C14H14N4O6 in P-1 by r2SCAN+rVV10 -> ΔE_f -0.1 eV/atom
KNaAgSb in P21/m by r2SCAN+rVV10 -> ΔE_f -0.4 eV/atom
Ca3MgGa in Pm-3m by DFT-r2SCAN -> ΔE_f -0.2 eV/atom
CaPt2Sn in P63/mmc by DFT-r2SCAN -> ΔE_f -0.8 eV/atom
H14B12O12 in P21/c by r2SCAN+rVV10 -> ΔE_f -1.1 eV/atom
Tl3AgAu2Cl9 in P-3m1 by r2SCAN+rVV10 -> ΔE_f -0.8 eV/atom
MnNiAs4 in P2/m by DFT-r2SCAN -> ΔE_f -0.3 eV/atom
AgSnF5 in C2/c by DFT-r2SCAN -> ΔE_f -2.3 eV/atom
Nb8Mo in I4/mmm by DFT-r2SCAN -> ΔE_f 0.0 eV/atom
Y6NiSn2 in P-62m by DFT-r2SCAN -> ΔE_f -0.6 eV/atom
In2RhS4 in Imma by DFT-r2SCAN -> ΔE_f -0.7 eV/atom
HfRh5Al4 in P4/mmm by DFT-r2SCAN -> ΔE_f -1.1 eV/atom